Simulation summary

Calculations on half-Heusler LiZnAs with PBEsol yield an atomic volume of 17.0 Å^3/atom. Calculations on CaZrSn2Si2 (Imm2) with PBE yield an atomic volume of 23.8 Å^3/atom. Calculations on ZrMoN2 (R-3m) with PBE yield an a-axis lattice constant of 3.198 angstrom, a lattice parameter c of 15.04 angstrom, a density ρ of 8.049 g/cm^3 and a mean distance to the closest neighbouring atom of 2.228 angstrom. With PBEsol, we obtain for Ru$_{2}$CoIrSi$_{8}$ (ruthenium cobalt iridium silicide) (R-3m) an E$_{f}$ of -0.40 eV/atom. With PBEsol, we obtain for layered LiNbO$_{2}$ (+2% biaxial strain parallel to (11-20), zero out-of-plane strain) a mean distance to the closest neighbouring atom of 2.133 angstrom, a shortest O–X distance (X in the first shell) of 2.133 angstrom and a maximum first-shell bond length around oxygen of 2.179 angstrom. Calculations on InGaP$_{2}$ (indium gallium phosphide) (R3m) (at the lattice parameters of InGaAs$_{2}$) with SCAN yield a computed minimum vertical band gap of 0.150 eV. Measurements on unstrained Ga0.5In0.5P (CuPt-ordered, R3m) find a band gap of 1.85 eV (298 K, ordered alloy, smallest gap observed). With rSCAN, we obtain for LiScF$_{4}$ (lithium scandium fluoride) (R-3m) an E$_{f}$ of -3.80 eV/atom. Calculations on a two-dimensional structure of Bi$_{4}$S$_{3}$Te$_{3}$ with PBE yield a CBM depth below vacuum of 4.85 eV.